Calculated properties

h-BN in P6_3/mmc, #194, Be_B-C_N associate, at the measured lattice, charge +1, spin 1/2, about Cs symmetry, nucleus: B with 3 N at 1.44 to 1.46 Å, 1.46 Å from the atom with the most spin, mean of 2 alike, the higher in isotropic coupling's size of 2 such / HSE06 hybrid DFT / ¹¹B nuclear quadrupole coupling eQV_zz/h 3.79 MHz / quadrupolar asymmetry parameter η_Q 0.10 / N↑ − N↓ in the atom's Voronoi cell 0.002 electrons / s-projected spin magnetization within the atom's PAW sphere -0.003 electrons / p contribution to the site's PAW-sphere spin magnetisation -0.004 electrons